Computed values

- non-crystalline InGaZnO4 formed by cooling at 3 kelvin per picosecond, 12 O atoms (those within 4 Å of the defect) at an O vacancy holding one H (charge +1; as H on metal; the missing O was bonded to 3 In and 1 Zn; nearest metals In at 2.1 Å, In at 2.1 Å, In at 2.5 Å, Zn at 2.7 Å and Ga at 3.1 Å): r²SCAN (remark: not checked against measurements; a learned potential made the glass; without the cell's charged background, about 0.2 eV higher per unit of positive charge) mean O 1s binding energy shift in the initial-state approximation, relative to the same atoms without the defect 0.18 eV